Simulation summary

## palmierite-type V2Sr3O8, -1.5% (0001) biaxial strain
r²SCAN-L results
remark: doubtful
orientationally averaged effective hole mass (harmonic average): 2.238 m0

## triclinic BiAs7O12 in #1
LDA results
remark: doubtful
orientationally averaged effective hole mass (harmonic average): 2.422 m0

## cubic WO3, external pressure of 5 GPa
GLLB-SC results
remark: doubtful
orientationally averaged effective hole mass (harmonic average): 0.951 m0

## Pb2CdS2Se in Imm2, +2.25% shear strain between [001] and [100]
TASK results
orientationally averaged effective hole mass (harmonic average): 0.305 m0

## triclinic C16H14IN3S2 in #1, external pressure of 3 GPa
PBEsol+D3 results
remark: doubtful
orientationally averaged effective hole mass (harmonic average): 6.438 m0

## rhombohedral ScGe3S6H3 in #160
LDA results
remark: doubtful
orientationally averaged effective hole mass (harmonic average): 1.681 m0

## hexagonal In2ZnS4 in #164
MGGAC results
remark: doubtful
orientationally averaged effective hole mass (harmonic average): 0.613 m0

## tetragonal InAgSe2 in #84, -1% strain applied along the [100] axis
LAK results
orientationally averaged effective hole mass (harmonic average): 1.072 m0

## ilmenite-type ZnSiO3, +2% (10-10) biaxial strain, out-of-plane dimension fixed
PBEsol results
remark: doubtful
orientationally averaged effective hole mass (harmonic average): 2.014 m0

## hexagonal GaCaAsO in #186, shear strain of +1.5% between the [0001] and [1-100] directions
r²SCAN+D4 results
orientationally averaged effective hole mass (harmonic average): 0.237 m0
E(ε) − E(0): 0.468 meV atom⁻¹
shear stress σs: 0.522 GPa

## C20H12Br2N4O4 in Cc
mTASK results
orientationally averaged effective hole mass (harmonic average): 4.190 m0

## orthorhombic C5H3I2N in #42, external pressure of 1 GPa
r²SCAN+D4 results
orientationally averaged effective hole mass (harmonic average): 0.936 m0